Calculated properties

* strontium tin phosphide SrSnP, (001) film, about 9 Å thick (on the ordered crystal's own axes): WC DOS within ~0.2 eV of E_F 0.484 states/eV per atom
* monoclinic W3NbS4Se4 (Cm), sheet, 1 layer: rev-vdW-DF2 DOS within ~0.2 eV of E_F 0.437 states/eV per atom
* rhombohedral W-Re compound W3Re (R-3m): DFT (PBEsol) DOS within ~0.2 eV of E_F 0.706 states/eV per atom, Fermi-surface average of v_F 6.529 10⁵ m/s
* orthorhombic hafnium niobium oxide HfNbO4(010) (Pmmn), 5.4 Å film: DFT-LDA DOS within ~0.2 eV of E_F 0.338 states/eV per atom
* TaW2 (P-3m1), (10-10) surface, 11.8 Å film: DFT (PBEsol) DOS within ~0.2 eV of E_F 0.676 states/eV per atom
* orthorhombic MoGeSi(010) (Fdd2), 4.4 Å film: DFT (PBEsol) DOS within ~0.2 eV of E_F 0.845 states/eV per atom
* niobium tungsten oxide NbWO4, (100) film, about 10 Å thick ({110} on the underlying tetragonal axes): DFT (PBEsol) DOS within ~0.2 eV of E_F 0.452 states/eV per atom
* EuGe2-type CaSi2(11-20), 3.9 Å film: PBE+D4 DOS within ~0.2 eV of E_F 0.345 states/eV per atom
* monoclinic ordered Hf0.25Ti0.75N(010) (C2/m), 6.1 Å film: r2SCAN meta-GGA DOS within ~0.2 eV of E_F 0.481 states/eV per atom
* PtCdSb3 (I4mm): r2SCAN meta-GGA DOS within ~0.2 eV of E_F 0.462 states/eV per atom
* orthorhombic tantalum niobium carbide TaNb2C3(010) (Immm), 8.9 Å film: rev-vdW-DF2 DOS within ~0.2 eV of E_F 0.373 states/eV per atom
* Pd-Au-Sn compound PdAuSn8, (010) film, about 12 Å thick (on the ordered crystal's own axes), with Ge for the outermost Sn: rev-vdW-DF2 (remark: doubtful) DOS within ~0.2 eV of E_F 0.342 states/eV per atom
* hcp Ag (P63/mmc), (0001) surface, 9.4 Å film: DFT (PBEsol) DOS within ~0.2 eV of E_F 0.304 states/eV per atom
* L11 CuNi(11-20), 7.5 Å film: DFT (PBE) DOS within ~0.2 eV of E_F 1.076 states/eV per atom, spin polarisation in the vicinity of the Fermi level -55.92 %, maximum atom-resolved spin moment 0.564 Bohr magnetons
* tetragonal Ti-Ni-Au-Zn compound TiNi2AuZn2(110) (P4mm), 4.2 Å film: DFT (PBE) DOS within ~0.2 eV of E_F 0.750 states/eV per atom
* iron nitride FeN, (110) film, about 9 Å thick, with Al for the outermost Fe: r2SCAN meta-GGA DOS within ~0.2 eV of E_F 0.310 states/eV per atom
* tetragonal strontium copper phosphide Sr2Cu6P5(101) (I4/mmm), 4.1 Å film: DFT (PBE) DOS within ~0.2 eV of E_F 0.270 states/eV per atom
* tetragonal Ag-Cu-In compound Ag2CuIn(100) (I-4m2), 6.1 Å film: PBE+D3(BJ) (remark: doubtful) DOS within ~0.2 eV of E_F 0.318 states/eV per atom
* hexagonal Ru-Pt compound RuPt(11-20) (P-6m2), 6.8 Å film: vdW-DF-cx DOS within ~0.2 eV of E_F 1.546 states/eV per atom
* LiYAlSi2 (Imm2): DFT (PBEsol) DOS within ~0.2 eV of E_F 0.471 states/eV per atom
* rhombohedral Si2CGe (R3m): WC DOS within ~0.2 eV of E_F 0.212 states/eV per atom
* Ca-Li compound CaLi2, (10-10) film, about 11 Å thick, with Ba for the outermost Ca: r²SCAN+SOC DOS within ~0.2 eV of E_F 0.740 states/eV per atom
* rhombohedral TaGe2Sb(11-20) (R3m), 5.5 Å film: PW91 DOS within ~0.2 eV of E_F 0.604 states/eV per atom
* Pt-Cu compound PtCu4, (001) film, about 13 Å thick ({110} on the underlying cubic axes), with Au for the outermost Cu: WC DOS within ~0.2 eV of E_F 0.406 states/eV per atom
* monoclinic SbVSe4 (P2/m), sheet, 1 layer: DFT (PBE) DOS within ~0.2 eV of E_F 0.657 states/eV per atom, maximum atom-resolved spin moment 1.125 Bohr magnetons
* merenskyite (PdTe2): revPBE DOS within ~0.2 eV of E_F 0.500 states/eV per atom
* orthorhombic tungsten molybdenum silicide W2MoSi6(110) (Fmmm), 5.9 Å film: DFT (PBE) DOS within ~0.2 eV of E_F 0.544 states/eV per atom
* Lu (P63/mmc), (0001) surface, 8.2 Å film: MS2 DOS within ~0.2 eV of E_F 2.215 states/eV per atom
* LaFeSi (P4/nmm), (100) surface, 12.1 Å film: r2SCAN meta-GGA (remark: doubtful) DOS within ~0.2 eV of E_F 0.961 states/eV per atom
* monoclinic ordered Hf0.75Zr0.25N(010) (C2/m), 6.4 Å film: DFT-LDA DOS within ~0.2 eV of E_F 0.481 states/eV per atom
* VSb2 (I4/mcm), (101) surface, 8.4 Å film: r2SCAN meta-GGA DOS within ~0.2 eV of E_F 0.737 states/eV per atom
* orthorhombic tantalum molybdenum carbide TaMoC2(100) (Imm2), 5.9 Å film: vdW-DF2 DOS within ~0.2 eV of E_F 0.524 states/eV per atom